{"compound": "GaN", "system": "Hᵢ-Mn_{Ga} pair, charge +1, spin 2, about Cs symmetry, nucleus: N with 4 Ga at 1.98 to 2.02 Å and 1 Mn at 2.43 Å, 2.43 Å from the atom with the most spin", "method": "PBEsol on HSE06 geometries", "a_iso(¹⁴N) [MHz]": 7.64, "¹⁴N dipolar HFCC A_dip (A∥ = A_iso + 2A_dip) [MHz]": 0.97, "¹⁴N quadrupole coupling constant e²qQ/h [MHz]": 0.47, "spin density integrated over the atom's Voronoi cell [electrons]": 0.087}
{"compound": "zinc-blende BN", "system": "Hᵢ-Be_{B} pair, charge -1, spin 1/2, about C3v symmetry, nucleus: N with 3 B at 1.51 to 1.54 Å and 1 Be at 1.68 Å, 1.84 Å from the atom with the most spin, mean of 3 alike", "method": "r²SCAN on HSE06 geometries", "remark": "this charge is never the stable one; in a test radical the isotropic part was over 25% off the all-electron value", "a_iso(¹⁴N) [MHz]": 28.5, "¹⁴N dipolar HFCC A_dip (A∥ = A_iso + 2A_dip) [MHz]": 3.53}
{"compound": "AlN", "system": "Ge_{Al}-Ge_{Al} pair, charge -1, spin 1/2, about Cs symmetry, nucleus: N with 3 Al at 1.86 to 1.89 Å and 1 Ge at 2.03 Å, 4.34 Å from the atom with the most spin, mean of 2 alike", "method": "HSE", "remark": "this charge is never the stable one", "a_iso(¹⁴N) [MHz]": 18.9, "¹⁴N dipolar HFCC A_dip (A∥ = A_iso + 2A_dip) [MHz]": 1.85, "¹⁴N quadrupole coupling constant e²qQ/h [MHz]": 1.18, "asymmetry parameter of the electric-field-gradient (EFG) tensor": 0.10, "spin density integrated over the atom's Voronoi cell [electrons]": 0.041, "s-projected spin magnetization within the atom's PAW sphere [electrons]": 0.006}
{"compound": "monoclinic HfO₂", "system": "Nᵢ-Ta_{Hf} pair, charge +1, spin 1/2, about C1 symmetry, nucleus: N with 1 O at 1.34 Å, 1 Ta at 2.10 Å and 2 Hf at 2.20 to 2.44 Å, part of the defect and with the most spin", "method": "r²SCAN on HSE06 geometries", "remark": "this charge is never the stable one; in a test radical the isotropic part was over 25% off the all-electron value", "a_iso(¹⁴N) [MHz]": 31.1, "¹⁴N dipolar HFCC A_dip (A∥ = A_iso + 2A_dip) [MHz]": 28.7}
{"compound": "beta-Si₃N₄", "system": "Hf_{Si}-B_{Si} pair, charge 0, spin 1/2, about Cs symmetry, nucleus: N with 1 B at 1.59 Å, 1 Si at 1.76 Å and 1 Hf at 2.04 Å, with the most spin", "method": "PBEsol on HSE06 geometries", "a_iso(¹⁴N) [MHz]": 13.8, "¹⁴N dipolar HFCC A_dip (A∥ = A_iso + 2A_dip) [MHz]": 24.7, "¹⁴N quadrupole coupling constant e²qQ/h [MHz]": 2.81, "spin density integrated over the atom's Voronoi cell [electrons]": 0.503}
{"compound": "alpha-Al₂O₃", "system": "N_{O}-Mg_{Al} pair, charge -1, spin 1/2, about C1 symmetry, nucleus: N with 3 Al at 1.86 to 1.96 Å and 1 Mg at 2.18 Å, part of the defect and with the most spin", "method": "r²SCAN on HSE06 geometries", "remark": "in a test radical the isotropic part was over 25% off the all-electron value", "a_iso(¹⁴N) [MHz]": 43.7, "¹⁴N dipolar HFCC A_dip (A∥ = A_iso + 2A_dip) [MHz]": 39.0}
{"compound": "hexagonal La2O3", "space_group": "P-3m1", "system": "N on O's site next to N on O's site, charge +1, spin 1/2, on the O site with 6 La at a mean 2.73 Å and the O site with 4 La at a mean 2.39 Å, about Cs symmetry, nucleus: N with 1 N at 1.36 Å and 6 La at 2.65 to 2.94 Å, part of the defect and with the most spin", "method": "r²SCAN on HSE06 geometries", "remark": "this charge is never the stable one; in a test radical the isotropic part was over 25% off the all-electron value", "a_iso(¹⁴N) [MHz]": 26.1, "¹⁴N dipolar HFCC A_dip (A∥ = A_iso + 2A_dip) [MHz]": 22.0}